{"formula": "Bi4Ba3Li4", "sg": "Immm, no. 71", "xc": "DFT-r2SCAN", "bulk modulus [GPa]": 30}
{"formula": "Sn2Ni6Sb", "sg": "I4mm, no. 107", "xc": "r2SCAN+rVV10", "bulk modulus [GPa]": 133}
{"formula": "V3Ti2Li3O10", "sg": "P-1, no. 2", "xc": "r2SCAN+U", "bulk modulus [GPa]": 98}
{"formula": "AlZnSbTe", "sg": "R3m, no. 160", "xc": "DFT-PBEsol", "bulk modulus [GPa]": 51}
{"formula": "SnLaO", "sg": "P4/nmm, no. 129", "xc": "DFT-r2SCAN", "bulk modulus [GPa]": 67}
{"formula": "Zr4CoN2", "sg": "Cmcm", "xc": "DFT-r2SCAN", "bulk modulus [GPa]": 178}
{"formula": "palmierite-type Nb2Ba3O8", "xc": "DFT-r2SCAN", "bulk modulus [GPa]": 74}
{"formula": "SmV2O9I", "sg": "Pbcm, no. 57", "xc": "DFT-r2SCAN", "bulk modulus [GPa]": 89}